formula; symmetry; theory; bulk modulus [GPa]
In6Sb2As3P; P1, #1; r2SCAN+rVV10; 56
RhIr2; P-3m1, #164; r2SCAN; 347
Cs2SnO3; Cmcm, #63; r2SCAN; 47
Ag2CdGeS4; I-4, #82; r2SCAN+rVV10; 61
La2SiC; P21/m, #11; r2SCAN; 52
CaTi(BO3)2; R-3, #148; r2SCAN; 132
Os3IrAlSi3; R-3m, #166; r2SCAN; 299
MgZnTiO4; P4122, #91; r2SCAN; 171
RbNaNi2Rh2AlSi3; P4mm, #99; r2SCAN+rVV10; 40
Pb2Mn3O8; R-3m; r2SCAN+U+rVV10; 62
LuSc3O6; R3; r2SCAN; 181
HfBeGe; P63/mmc, #194; r2SCAN; 145
Gd25Rh53; P-3m1, #164; r2SCAN; 165
Hf5ZrS8; Cm, #8; r2SCAN; 102
KBa2LaPd4; P21/m, #11; r2SCAN; 26
Mn3Fe2Si3; P63/mcm, #193; r2SCAN; 161
CsB4H; I4/mmm; r2SCAN+rVV10; 56
LiLaPd6B; P4/nmm, #129; r2SCAN; 130
ScGa6; P4/nbm, #125; r2SCAN; 77
Ca2Pt3O8; R-3m, #166; r2SCAN; 133
KBaZrSbO6; P4/nmm, #129; r2SCAN; 167
Ba4Sb3; I-43d, #220; r2SCAN+rVV10; 31
CaTi4O6; Cmcm, #63; r2SCAN; 193
GeSi11C12; P31m, #157; r2SCAN+rVV10; 227